## a-SiO2, surface OH number density = 4.1 per nm², etch step (*O)3Si(OH) + H2O(g) + H2O(g) → (*O)2Si(OH)2 + *OH + H2O(g) (H2O breaking the Si-O back bond, with a second H2O as the proton's relay), starting geometry around one Si atom: Si-O bonds of 1.59, 1.61, 1.64 and 1.65 Å, in a cell of 1.45 nm²
rev-vdW-DF2//r²SCAN+rVV10 results
remark: not checked against measurements; one patch of a glass that a learned potential made; one site of one small amorphous model; the surface is metastable, as it has a lower form
E_coads of both molecules before reaction (negative if bound): -1.33 eV
reaction energy at infinite separation of both reactants and products: -0.93 eV
energy of the separated products relative to the separated reactants, at the most favourable site found: -1.23 eV
energy of the adsorbed products relative to the separated reactants, before desorption: -1.60 eV